Within transition-state theory on optB88-vdW//r²SCAN+rVV10, the reaction O-H* + Ru(PhEt)(Et-chd) → O-Ru(PhEt)(Et-chd·H)* (Ru(PhEt)(Et-chd) = (1-ethyl-1,4-cyclohexadiene)(ethylbenzene)ruthenium) on methylated amorphous SiO2 with 2.8 Si-CH3/nm² and 1.4 OH/nm² (model of SiOCH) (at a gas pressure of 10 Pa, in a 1.45 nm² simulation cell) (remark: r2SCAN+rVV10 missed its lab check on sticking probabilities; a lower path may exist; one patch of a glass that a learned potential made; the slab may have a lower form; with estimated vibrations) is found to have a log k (base 10, k in s⁻¹) for the surface reaction from the adsorbed state at 250 °C of 0.0.
Within transition-state theory on ωB97M-V//r²SCAN+rVV10, the reaction Mo(CO)6 → Mo(CO)5* + CO at a full inhibitor layer of acetylacetone (enol) (bound by Hacac + NH2* → C5H7O2* + NH3; 3.4 per nm²) on amorphous Si3N4 with 4.3 NH2 and 4.3 NH per nm² (1.16 nm² cell, gas at 10 Pa) (remark: not checked against measurements; from a constrained structure, not a true saddle; its edge-sharing tetrahedra may be unusually reactive; one patch of a glass that a learned potential made; the slab has a lower form; with estimated vibrations) is found to have a log k (base 10, k in s⁻¹) for the surface reaction from the adsorbed state at 250 °C of -45.7.